{"formula": "wurtzite Al0.83Sc0.17N doped with 2.08% La on the cation sites", "case": "no applied stress, one SQS realization with cell contents Al39Sc8LaN48, uniformly poled (one domain)", "xc": "r2SCAN+rVV10", "clamped-ion piezoelectric stress constant e33 [C/m2]": -0.52, "internal-strain contribution to the piezoelectric constant e33 [C/m2]": 2.47, "clamped-ion elastic stiffness constant c33 [GPa]": 405}
{"formula": "La-doped polar orthorhombic ZrO2 (Pca2₁) with La on 6.25% of cation sites and charge-compensating vacancies on 1.56% of O sites", "case": "film orientation (111), biaxial strain +2%, alloy model: one Zr30La2O63 SQS, domain state: single, tensor axes: 1 = long axis, 3 = P direction from the fluorite reference", "xc": "r2SCAN+rVV10", "clamped-ion piezoelectric stress constant e33 [C/m2]": 0.58, "internal-strain contribution to the piezoelectric constant e33 [C/m2]": -2.32, "clamped-ion elastic stiffness constant c33 [GPa]": 394}
{"formula": "wurtzite Ga0.75Sc0.25N doped with 2.08% In on the cation sites", "case": "no applied stress, one SQS realization with cell contents Ga35Sc12InN48, uniformly poled (one domain)", "xc": "r2SCAN+rVV10", "clamped-ion piezoelectric stress constant e33 [C/m2]": -0.88, "internal-strain contribution to the piezoelectric constant e33 [C/m2]": 2.39, "clamped-ion elastic stiffness constant c33 [GPa]": 381}
{"formula": "Gd-doped polar orthorhombic ZrO2 (Pca2₁) with Gd on 12.5% of cation sites and charge-compensating vacancies on 3.12% of O sites", "case": "film orientation (111), biaxial strain 0%, alloy model: one Zr28Gd4O62 SQS, domain state: single, tensor axes: 1 = long axis, 3 = P direction from the fluorite reference", "xc": "r2SCAN+rVV10", "remark": "a more distorted form of the stress-free polar phase is lower; functionals disagree widely", "clamped-ion piezoelectric stress constant e33 [C/m2]": 0.54, "internal-strain contribution to the piezoelectric constant e33 [C/m2]": -1.52}
{"formula": "polar orthorhombic (Pca21) HfO2", "case": "(101)-oriented film, ε = -2% (biaxial), monodomain, x1 along the long cell axis, x3 along P referenced to fluorite", "xc": "r2SCAN+rVV10", "clamped-ion piezoelectric stress constant e33 [C/m2]": 0.63, "internal-strain contribution to the piezoelectric constant e33 [C/m2]": -2.29, "clamped-ion elastic stiffness constant c33 [GPa]": 470}
{"formula": "wurtzite AlN doped with 41.7% Sc on the cation sites", "case": "(0001) film, +3% biaxial strain, one Al28Sc20N48 SQS, single-domain", "xc": "r2SCAN+rVV10", "remark": "functionals disagree widely", "clamped-ion piezoelectric stress constant e33 [C/m2]": -0.18, "internal-strain contribution to the piezoelectric constant e33 [C/m2]": 4.63}
{"formula": "wurtzite-structure GaN containing 4.17 at.% lithium and 8.33 at.% zirconium relative to total cations", "case": "no applied stress, one SQS realization with cell contents Ga42Zr4Li2N48, uniformly poled (one domain)", "xc": "r2SCAN+rVV10", "clamped-ion piezoelectric stress constant e33 [C/m2]": -0.90, "internal-strain contribution to the piezoelectric constant e33 [C/m2]": 1.99, "clamped-ion elastic stiffness constant c33 [GPa]": 425}
{"formula": "wurtzite GaN", "case": "(0001) film at -3% biaxial strain, single domain", "xc": "r2SCAN+rVV10", "clamped-ion piezoelectric stress constant e33 [C/m2]": -0.96, "internal-strain contribution to the piezoelectric constant e33 [C/m2]": 1.45, "clamped-ion elastic stiffness constant c33 [GPa]": 526}
{"formula": "wurtzite Al0.67Sc0.33N doped with 8.33% Ga on the cation sites", "case": "(0001) film, -1% biaxial strain, one Al28Sc16Ga4N48 SQS, single-domain", "xc": "r2SCAN+rVV10", "clamped-ion piezoelectric stress constant e33 [C/m2]": -0.63, "internal-strain contribution to the piezoelectric constant e33 [C/m2]": 2.71, "clamped-ion elastic stiffness constant c33 [GPa]": 378}
{"formula": "wurtzite AlN with La on 16.7% of the cation sites, with the dopants filling whole columns along c", "case": "stress-free, Al40La8N48 cell, single domain", "xc": "r2SCAN+rVV10", "clamped-ion piezoelectric stress constant e33 [C/m2]": -0.58, "internal-strain contribution to the piezoelectric constant e33 [C/m2]": 1.48, "clamped-ion elastic stiffness constant c33 [GPa]": 432}
{"formula": "Pca2₁ ZrO2 with an uncompensated oxygen-vacancy concentration of 1.56% of the O sublattice", "case": "σ = 0, Zr32O63 simulation cell, monodomain, direction 1 = longest axis, direction 3 = +P defined from the fluorite structure", "xc": "r2SCAN+rVV10", "clamped-ion piezoelectric stress constant e33 [C/m2]": 0.67, "internal-strain contribution to the piezoelectric constant e33 [C/m2]": -2.52, "clamped-ion elastic stiffness constant c33 [GPa]": 413}
{"formula": "Ti-doped polar orthorhombic Hf0.5Zr0.5O2 (Pca2₁) with Ti on 6.25% of cation sites", "case": "unstressed, one Hf15Zr15Ti2O64 special quasi-random structure, single-domain, long axis labelled 1, positive 3 along the polarization relative to the fluorite parent phase", "xc": "r2SCAN+rVV10", "clamped-ion piezoelectric stress constant e33 [C/m2]": 0.65, "internal-strain contribution to the piezoelectric constant e33 [C/m2]": -2.45, "clamped-ion elastic stiffness constant c33 [GPa]": 440}
{"formula": "wurtzite ZnO doped with 25% Cd on the cation sites", "case": "(0001) film, -1% biaxial strain, one Zn36Cd12O48 SQS, single-domain", "xc": "r2SCAN+rVV10", "clamped-ion piezoelectric stress constant e33 [C/m2]": -0.69, "internal-strain contribution to the piezoelectric constant e33 [C/m2]": 2.01, "clamped-ion elastic stiffness constant c33 [GPa]": 296}
{"formula": "wurtzite GaN doped with 16.7% B on the cation sites", "case": "(0001) film, -1% biaxial strain, one Ga40B8N48 SQS, single-domain", "xc": "r2SCAN+rVV10", "remark": "functionals disagree widely", "clamped-ion piezoelectric stress constant e33 [C/m2]": -0.93, "internal-strain contribution to the piezoelectric constant e33 [C/m2]": 0.89}